First-principles data

When a Ga-on-Sn substitution in Ti$_2$Sn (space group Cmcm) (1 in 12) is calculated with DFT-PBEsol, the density of states within about 0.4 eV of the Fermi energy is 1.084 states/eV per atom.